Calculated properties

With GGA-PBEsol, we obtain for FrFeF6 in R-3m a cell volume per atom of 18.1 Å^3/atom. With HISS, we obtain for V2MoCr in Fm-3m (+1.5% uniaxial strain along [110], other dimensions held) (remark: without LO-TO splitting) a highest Γ-point phonon frequency of 332 cm-1. With r²SCAN, we obtain for TiCrRu5Ir in Amm2 a ΔHf of -0.11 eV/atom. Calculations on Ti₂AuB₂ in Cmmm, no. 65 with HSE yield a lowest q = 0 optical phonon frequency ν_opt (minus sign if imaginary) of 124.3 cm-1.